DFT results

CoKF5 [P4/m]; r2SCAN+U; ρ_calc 3.13 g/cm³